DFT results

| Formula | Case | Theory | Remark | BE(N 1s) relative to E_vac of the surface prior to adsorption (single-line experimental calibration) [eV] | N 1s binding energy shift relative to the substrate peak [eV] | N 1s core-level shift excluding final-state screening, relative to the same line of the substrate [eV] | Final-state contribution to the N 1s core-level shift relative to the substrate peak [eV] |
|---|---|---|---|---|---|---|---|
| β-Si3N4(0001) termination carrying 6.0 NH2 + 6.0 NH per nm² | surface N atom (bonded to H and Si, and to Si of the adsorbate; donating an H bond to N; 0.1 Å above the adsorbate-free surface's top heavy atom) beside the adsorbed product of the step N-H* + SiH(NMe2)3 → N-SiH(NMe2)2* + HNMe2, coverage 0.67 per nm² | r²SCAN ΔSCF on r²SCAN+rVV10 geometries | its lab check passed, but had no case like this; the product may have lower forms | 401.41 | 0.99 | 0.56 | 0.43 |